Computed values

Formula, Symmetry, Theory, Remark, Result
potassium magnesium tantalum oxide (K2MgTa2O7), R-3m, r²SCAN, or more, highest hole effective mass in any crystal direction 50 m0
Cs2Na3(CN2)2(N3), Fmm2, PBEsol, -, enthalpy of formation -0.36 eV per atom
gillardite (Cu3Ni(OH)6Cl2), -, r²SCAN, the magnetic order is undecided, net spin moment 0.28 Bohr magnetons per atom
Ba2HfTiN4, P4mm, HSE06, -, volume per atom 16.8 A^3/atom